Computed values

| Formula | Symmetry | Functional | Result |
|---|---|---|---|
| La₄Ni₃Sn | Pmm2 | DFT (r2SCAN) | ρλ along the worst axis 43.3 ×10⁻¹⁶ Ω m² |
| RbIF6 | R-3 | DFT (r2SCAN) | ΔE_hull 9 meV atom⁻¹; cohesive energy (E_coh) 2.94 eV/atom; crystallographic density Dx 4.02 g/cm^3; SOC-corrected formation energy -2.017 eV/atom |